Crystal  Space group  System  Functional  Remark  Shortest bond length from Ni to its first coordination sphere [Å]  d_max from Ni to its first coordination shell [Å]
Co3Ni2Si10  C2/m  -  PBE  -  2.329  2.367
Fe3Pt6Ni2Ag  C2/m  -  PBE  -  2.662  2.798
NiBi2  C2/m  -  PBE  -  2.628  2.927
Fe7Co5Ni2  P2/m  -  PBEsol  -  2.395  2.786
rutile NiF2  -  (001) in-plane biaxial strain of +1.6%, no out-of-plane cell relaxation  r2SCAN  doubtful  2.019  2.021
NiCu4  C2/m  -  LDA  -  2.458  2.484
Ni3Al4  C2/m  -  PBE  -  2.402  2.519
RuPd2NiSi4  Pm  -  PBEsol  -  2.323  2.426
Ni4SiGe3  Pm  -  PBEsol  -  2.261  2.798
PdNi3Ge4  Pm  -  PBEsol  -  2.298  2.839
ordered NiGe0.25Si0.75  Pm  -  LDA  -  2.234  2.717
Zr2CoNiSi4  Pm  -  PBEsol  -  2.282  2.608